DFT results

DFT-r2SCAN predicts that rhombohedral Be<sub>2</sub>Zn<sub>3</sub>SSe<sub>4</sub> (space group R3m, #160) (at 4 GPa) has a mean atomic volume of 18.9 Å³ per atom.
r2SCAN+rVV10+SOC gives monoclinic LaLuY<sub>2</sub>O<sub>6</sub> (space group Pm, #6) (uniaxially strained by +1% along [100]) a mean atomic volume of 14.0 Å³ per atom.
DFT-PBEsol predicts that monoclinic Mg<sub>2</sub>ZrTiN<sub>4</sub> (space group P2/m, #10) has a mean atomic volume of 10.5 Å³ per atom.
DFT-r2SCAN predicts that trigonal PtAuNi<sub>2</sub>Si<sub>2</sub> (space group P3m1, #156) has a mean atomic volume of 14.0 Å³ per atom.
GAM gives tetragonal CaMgScAg<sub>3</sub> (space group I4/mmm, #139) a mean atomic volume of 22.7 Å³ per atom.
HISS gives Cu2ZnZrS2Te2 (space group Fmm2) (at 4 GPa) a mean atomic volume of 21.8 Å³ per atom.
DFT-r2SCAN predicts that TaFe4Pd (space group F-43m) has a mean atomic volume of 13.1 Å³ per atom.
MACE-MPA-0 (machine-learned potential) gives monoclinic MoNbRuCu (space group P2/m, #10) a mean atomic volume of 15.0 Å³ per atom.